DFT results

rhombohedral Al4C3, uniaxial strain ∥ [0001]: +2%, transverse dimensions constant; PBEsol; total energy per atom referenced to zero strain: 5.137 meV per atom; uniaxial tensile stress (negative in compression): 6.988 GPa
cubic PbCsBr3 [Pm-3m], -0.8% uniaxial deformation along [111]; SevenNet-l3i5 (machine-learned potential); total energy per atom referenced to zero strain: 0.095 meV per atom; uniaxial tensile stress (negative in compression): -0.087 GPa
cubic Cu2O [Pn-3m], +0.75% uniaxial deformation along [001]; LDA+U; total energy per atom referenced to zero strain: 0.027 meV per atom; uniaxial tensile stress (negative in compression): 0.124 GPa
trigonal Al10NbW [P312], -2% uniaxial deformation along [0001]; PBEsol; total energy per atom referenced to zero strain: 4.698 meV per atom; uniaxial tensile stress (negative in compression): -4.725 GPa
rhombohedral MoK2Cl3Br3 [R3m], uniaxial strain ∥ [0001]: -2.25%, transverse dimensions constant; PET-OMat-S (machine-learned potential); total energy per atom referenced to zero strain: 1.116 meV per atom; uniaxial tensile stress (negative in compression): -0.527 GPa
trigonal WSSe [P-3m1], +4.5% [1-100]/[11-20] shear strain; PBE+D3(BJ); total energy per atom referenced to zero strain: 10.70 meV per atom; shear stress τ: 4.082 GPa
tetragonal TiHfO4 [P-42_1m], uniaxial strain ∥ [100]: +1%, transverse dimensions constant; PET-OMAD-S (machine-learned potential); total energy per atom referenced to zero strain: 0.847 meV per atom; uniaxial tensile stress (negative in compression): 2.499 GPa
hexagonal Al3Mn6TaAs3 [P-6m2], -1.2% biaxial strain parallel to (0001); MACE-MPA-0 (machine-learned potential); total energy per atom referenced to zero strain: 2.312 meV per atom; avg. in-plane stress (+ = tension): -2.256 GPa
monoclinic Sn5SbAs6 [Cm], +1% biaxial strain parallel to (100); PET-OMAD-S (machine-learned potential); total energy per atom referenced to zero strain: 1.003 meV per atom; avg. in-plane stress (+ = tension): 0.649 GPa
NiCo2SiGe [P3m1], +4.5% shear strain between [11-20] and [0001]; PET-MAD-S 1.6 (machine-learned potential); total energy per atom referenced to zero strain: 4.877 meV per atom; shear stress τ: 2.907 GPa
GaAlSb2 [R3m], +1.5% biaxial strain in the (0001) plane; PET-MAD-S 1.6 (machine-learned potential); total energy per atom referenced to zero strain: 4.320 meV per atom; avg. in-plane stress (+ = tension): 1.553 GPa
V10Sn3Si3 [P-62m], -3.6% biaxial strain in the (10-10) plane; PET-OMAD-S (machine-learned potential); total energy per atom referenced to zero strain: 25.73 meV per atom; avg. in-plane stress (+ = tension): -7.515 GPa
Al2CoCu [P4/mmm], +0.8% uniaxial strain along [110]; MACE-MPA-0 (machine-learned potential); total energy per atom referenced to zero strain: 0.454 meV per atom; uniaxial tensile stress (negative in compression): 1.483 GPa
monoclinic Sn3ZrS6Te2 [Cm], +2.4% biaxial strain parallel to (001); PBE (remark: doubtful); total energy per atom referenced to zero strain: 3.847 meV per atom
monoclinic AlInSb2 [Cm], +2% uniaxial deformation along [010]; MACE-MPA-0 (machine-learned potential); total energy per atom referenced to zero strain: 1.205 meV per atom; uniaxial tensile stress (negative in compression): 0.733 GPa
monoclinic ReV2NbZr2 [C2/m], +3% biaxial strain parallel to (010); PET-MAD-S 1.6 (machine-learned potential); total energy per atom referenced to zero strain: 20.42 meV per atom; avg. in-plane stress (+ = tension): 5.796 GPa